- LaPt2As2 [P4/nmm]: DFT-r2SCAN 5d-projected local density of states at the Fermi level per eV per lanthanum atom 0.24, 4f-projected local density of states at the Fermi level per eV per lanthanum atom 0.068, 5d-projected local density of states at the Fermi level per eV per platinum atom 0.21, 4s-projected local density of states at the Fermi level per eV per arsenic atom 0.026, 4p-projected local density of states at the Fermi level per eV per arsenic atom 0.22
- Tl7Sb2 [Im-3m]: r2SCAN+rVV10 bulk modulus K 32 GPa
- NaLi3Th2Se6 [C2/m]: r2SCAN with spin–orbit coupling Eg (r2SCAN+SOC) 1.82 eV
- GeVI4 [C2/m]: DFT-HSE06 calculated minimum direct energy gap 2.62 eV, calculated electronic band gap Eg with SOC included 2.56 eV
- CaZrAs [I4/mmm]: DFT-r2SCAN mean Ca Bader volume 14.8 Å³, mean Zr Bader volume 19.8 Å³, mean As Bader volume 35.2 Å³
- TlBeGaBr4 [P21/m]: r2SCAN+rVV10 formation energy relative to the convex hull 44 meV per atom, cohesive energy Ec 3.10 eV per atom, ρ_calc 5.04 g/cm^3, spin-orbit-corrected formation energy per atom -0.895 eV per atom
- RbTlPdBr4 [Pmmm]: r2SCAN+rVV10 occupied Pd 4d band centre relative to the VBM -1.60 eV, number of electrons in occupied 4p states per Br atom 5.4, occupied Br 4p band centre relative to the VBM -2.03 eV
- Sr3Ca2(PO4)3F [P1]: DFT-r2SCAN elastic stiffness C11 167 GPa, elastic stiffness C12 52.9 GPa, elastic stiffness C13 54.4 GPa, elastic stiffness C22 142 GPa, elastic stiffness C23 48.6 GPa, elastic stiffness C33 141 GPa
- Ni14PtAl [Amm2]: DFT-r2SCAN V/N 11 Å^3/atom
- V2MoIr [P4/mmm]: DFT-r2SCAN magnetization 0.17 T, degree of spin polarisation at the Fermi energy 68 %
- La3Ir2B2N3 [I4/mmm]: DFT-r2SCAN real permittivity ε′ at 633 nm 7.9, ε″(633 nm) 9.9
- K3PO3S [P21/m]: r2SCAN shifted to the HSE06 gap refractive index at 47° from [001] at a wavelength of 589 nm 1.66, n (E ∥ b, λ = 589 nm) 1.66, RI at 589 nm (vibration direction 36° from a) 1.75